Calculated properties

With r2SCAN+rVV10, we obtain for a surface O atom (bonded to Ir, and to C of the adsorbate; 0.8 Å above the adsorbate-free surface's top heavy atom) beside intact adsorbed hexafluorobutadiene on (2×2) phase of fcc-site O on Ir(111) at 1/4 ML coverage (coverage 0.98 per nm²) (remark: at best metastable, as a reacted form is lower; a bond of the surface opens) an internuclear distance of the oxygen-iridium bond of 2.06 Å and an O–C bond length to the adsorbate of 1.29 Å.